{"compound": "tetragonal gadolinium scandium gallium oxide Gd2Sc2Ga2O", "space_group": "I4/mmm", "method": "DFT (r2SCAN)", "plasma frequency [eV]": 2.44, "rms Fermi velocity [×10⁵ m/s]": 3.80, "resistivity times mean free path [×10⁻¹⁶ Ω m²]": 31.9, "lowest plasma frequency [eV]": 1.39, "highest plasma frequency [eV]": 2.82, "resistivity times mean free path along best axis [×10⁻¹⁶ Ω m²]": 23.8}
{"compound": "CaNiO(AsO4)", "space_group": "P212121", "method": "r²SCAN+U", "electron density of states mass [m_e]": 0.85, "effective density of conduction states at 300 K [per cm³]": 2e+19, "distance to the next conduction band of its spin [eV]": 0.00, "distance to the conduction bottom of the other spin [eV]": 1.78, "hole mass [m_e]": 6.2, "hole density of states mass [m_e]": 7.2}
{"compound": "hexagonal scandium magnesium boride ScMgB4", "space_group": "P6/mmm", "method": "DFT (r2SCAN)", "states at the Fermi level [per eV per atom]": 0.15}
{"compound": "Ti2TaNb", "space_group": "P4/mmm", "method": "DFT (r2SCAN)", "nearest neighbours (Ti–Nb) [Å]": 2.84, "nearest neighbours (Ti–Ta) [Å]": 2.85}
{"compound": "orthorhombic intermetallic ScAuAl2", "space_group": "Cmcm", "method": "DFT (r2SCAN)", "interband ε2 (3 eV)": 13, "interband ε2 (5 eV)": 8.5}
{"compound": "TiAl2Si", "space_group": "I4/mmm", "method": "DFT (r2SCAN)", "resistivity times mean free path along worst axis [×10⁻¹⁶ Ω m²]": 16.1}
{"compound": "YMnW2O8", "space_group": "P-1", "method": "r²SCAN+U shifted to the HSE06 gap", "calculated onset above band gap [eV]": 0.61, "onset of direct absorption at 10 per μm [eV]": 4.01, "direct absorption at 589 nm [per μm]": 1.3, "efficiency of an ideal solar cell 0.5 μm thick by direct absorption [%]": 17.1}
{"compound": "triclinic sodium gallium arsenide Na6GaAs3", "space_group": "P-1", "method": "DFT (r2SCAN)", "electron mass (at 7° from a) [m_e]": 0.13, "electron mass (at 10° from the normal to the ac plane) [m_e]": 0.14, "electron mass (at 2° from the normal to the ab plane) [m_e]": 0.34}
{"compound": "rhombohedral cesium thallium gallium chloride CsTlGa2Cl8", "space_group": "R-3", "method": "r²SCAN+rVV10", "nearest neighbours (Ga–Cl) [Å]": 2.18, "nearest neighbours (Tl–Cl) [Å]": 3.21, "nearest neighbours (Cs–Cl) [Å]": 3.54}
{"compound": "Sr5Al5Si", "space_group": "P-6m2", "method": "DFT (r2SCAN)", "states at the Fermi level [per eV per atom]": 0.36}
{"compound": "tetragonal lanthanum rhodium zinc arsenide La2Rh3ZnAs4", "space_group": "P-4m2", "method": "DFT (r2SCAN)", "electrons per atom (filled shells, La 5d)": 2.2, "band centre from the Fermi level (filled shells, La 5d) [eV]": -2.85, "electrons per atom (filled shells, La 4f)": 0.2, "band centre from the Fermi level (filled shells, La 4f) [eV]": -1.82, "electrons per atom (filled shells, Rh 4d)": 8.3, "band centre from the Fermi level (filled shells, Rh 4d) [eV]": -2.74}
{"compound": "orthorhombic scandium indium selenide Sc2InSe4", "space_group": "Cmcm", "method": "DFT (r2SCAN)", "states at the Fermi level [per eV per atom]": 0.29}
{"compound": "Sr2CaSbN", "space_group": "P4/mmm", "method": "hybrid DFT (HSE06)", "calculated band gap [eV]": 0.80}
{"compound": "HfV4Mn5", "space_group": "P4/mmm", "method": "DFT (r2SCAN)", "mean Bader basin volume (Hf) [Å³]": 16.7, "mean Bader basin volume (V) [Å³]": 12.0, "mean Bader basin volume (Mn) [Å³]": 15.6}
{"compound": "rhombohedral lead nickel fluoride PbNiF6", "space_group": "R-3", "method": "r²SCAN+U", "electrons per atom (filled shells, Pb 6s)": 0.8, "band centre from the valence band top (filled shells, Pb 6s) [eV]": -7.27, "electrons per atom (filled shells, Pb 6p)": 0.6, "band centre from the valence band top (filled shells, Pb 6p) [eV]": -3.97, "electrons per atom (filled shells, Ni 3d)": 8.1, "band centre from the valence band top (filled shells, Ni 3d) [eV]": -1.38}
{"compound": "Rb3PaPu2S6", "space_group": "C2/m", "method": "r²SCAN+rVV10", "states at Fermi level with spin-orbit coupling [per eV per atom]": 0.65}